First-principles data

Calculations on Re incorporated on the Si sublattice (Re_Si) in α-N₄Si₃ (at the 6c position, 4 × N at ⟨d⟩ = 1.74 Å) with HSE06 yield a distance from the Re atom to its nearest neighbour, N (charge -5) of 2.05 Å and a displacement of the Re atom from the lattice site (charge -5) of 0.68 Å.
Calculations on Re on B's site in h-BN (P63/mmc) with r2SCAN+rVV10 yield a distance from the Re atom to its nearest neighbour, N (charge -1) of 1.98 Å and a displacement of the Re atom from the lattice site (charge -1) of 1.46 Å.
With DD-RSH-CAM, we obtain for Re incorporated on the Al sublattice (Re_Al) in wurtzite AlN a distance from the Re atom to its nearest neighbour, N (charge -2) of 2.07 Å, a displacement of the Re atom from the lattice site (charge -2) of 0.37 Å, a distance from the Re atom to its nearest neighbour, N (charge -3) of 2.06 Å and a displacement of the Re atom from the lattice site (charge -3) of 0.45 Å.